We ran optPBE-vdW on the Al2FeMn (110) surface (Fm-3m, No. 225) (d_slab = 6.1 Å) and found that its workfunction is 4.8 eV.

When the MgZn2-type EuMg2 (10-10) surface (d_slab = 16.2 Å) is calculated with r2SCAN, the workfunction is 2.9 eV.